r2SCAN, with a whole hole run on trigonal magnesium tungsten nitride Mg3W7N12 (P-31m), element: N, hole: whole finished: N K-edge E_0 (first inflection, FCH) = 397.6 eV, photon energy of the first N K-edge NEXAFS peak (FCH) = 399.3 eV, cross-section σ at the first nitrogen K-edge NEXAFS peak with a full 1s hole = 1.936 Mb, energy of the strongest N K-edge peak (full core hole) = 399.3 eV